Compound	System	Theory	Remark	Energy of the transition state with respect to the separated reactants [eV]	E<sub>a</sub> from the adsorbed state [eV]	Shift of the transition-state energy by the inhibitor, inhibited less uninhibited surface, each at its best site [eV]
amorphous SiO2 with 4.1 OH per nm²	reaction O-H* + Ru(tmm)(CO)3 → O-Ru(CO)3(tmm·H)* (Ru(tmm)(CO)3 = tricarbonyl(trimethylenemethane)ruthenium) at a full inhibitor layer of benzotriazole (bound by benzotriazole + OH* → C6H4N3* + H2O; 2.1 per nm²), less one molecule per cell,, 1.45 nm² cell	r2SCAN+rVV10	not checked against measurements; a lower path may exist; one patch of a glass that a learned potential made; the reference layer relaxed to a lower form; the slab has a lower form	0.80	1.53	0.63